{"formula": "beta-trisilicon tetranitride", "case": "C–P defect pair (C(Si)–P(Si)), charge 0, spin 1/2, about C1 symmetry, nucleus: C with 3 N at 1.44 to 1.46 Å, part of the defect and with the most spin", "xc": "HSE", "smallest-magnitude principal value of the ¹³C hyperfine tensor [MHz]": 96.2, "principal ¹³C hyperfine coupling constant of intermediate magnitude [MHz]": 96.8, "¹³C hyperfine tensor eigenvalue with the largest absolute value [MHz]": 332, "core spin-polarisation contribution to the ¹³C Fermi contact term [MHz]": -94.8}
{"formula": "4H-SiC", "sg": "P63mc", "case": "interstitial Ti, 4H polytype, charge +3, spin 1/2, about Cs symmetry, nucleus: C with 4 Si at 1.90 to 2.04 Å and 1 Ti at 2.06 Å, 2.06 Å from the atom with the most spin, mean of 2 alike", "xc": "HSE", "smallest-magnitude principal value of the ¹³C hyperfine tensor [MHz]": -5.76, "principal ¹³C hyperfine coupling constant of intermediate magnitude [MHz]": -9.52, "¹³C hyperfine tensor eigenvalue with the largest absolute value [MHz]": 9.69, "core spin-polarisation contribution to the ¹³C Fermi contact term [MHz]": -5.96}
{"formula": "cubic diamond (carbon)", "case": "substitutional F dopant (F(C)), charge -1, spin 1, about C3v symmetry, nucleus: C with 4 C at 1.53 to 1.55 Å, 2.34 Å from the atom with the most spin, mean of 6 alike", "xc": "HSE", "smallest-magnitude principal value of the ¹³C hyperfine tensor [MHz]": 12.7, "principal ¹³C hyperfine coupling constant of intermediate magnitude [MHz]": 12.9, "¹³C hyperfine tensor eigenvalue with the largest absolute value [MHz]": 17.5, "core spin-polarisation contribution to the ¹³C Fermi contact term [MHz]": -1.23}
{"formula": "elemental silicon-I", "case": "Sn–C defect pair (Sn(Si)–Cᵢ), charge -1, spin 1/2, about Cs symmetry, nucleus: C with 3 Si at 1.76 to 1.79 Å, part of the defect, 1.76 Å from the atom with the most spin", "xc": "HSE", "remark": "probably depends on the cell's size", "smallest-magnitude principal value of the ¹³C hyperfine tensor [MHz]": -1.27, "principal ¹³C hyperfine coupling constant of intermediate magnitude [MHz]": 1.86, "¹³C hyperfine tensor eigenvalue with the largest absolute value [MHz]": -2.09, "core spin-polarisation contribution to the ¹³C Fermi contact term [MHz]": -0.21}
{"formula": "baddeleyite (zirconium oxide)", "case": "C interstitial (Cᵢ), charge -1, spin 1/2, about C1 symmetry, nucleus: C with 1 O at 1.40 Å and 3 Zr at 2.19 to 2.47 Å, part of the defect and with the most spin", "xc": "HSE", "remark": "this charge is never the stable one", "smallest-magnitude principal value of the ¹³C hyperfine tensor [MHz]": -15.3, "principal ¹³C hyperfine coupling constant of intermediate magnitude [MHz]": -22.3, "¹³C hyperfine tensor eigenvalue with the largest absolute value [MHz]": 141, "core spin-polarisation contribution to the ¹³C Fermi contact term [MHz]": -60.5}